Calculated properties

ZrTi₃Nb₂N₆ [P4/mmm], +3% uniaxial strain along [100] by DFT-PBEsol -> cell volume per atom 10.3 Å^3/atom
ordered CdSe₀.₅Te₀.₅, nanosheet by DFT (LDA) -> density of states within about 0.2 eV of the Fermi energy 0.212 states/eV per atom
ThPt₂ [Fd-3m] by DFT-PBEsol -> frequency of the lowest Γ-point optical mode (negative values denote imaginary frequencies) 29.48 1/cm
ScCdInO₄ [R3m], +0.8% biaxial strain in the (0001) plane by SevenNet-l3i5+D3(BJ) (machine-learned potential) -> cell volume per atom 14.1 Å^3/atom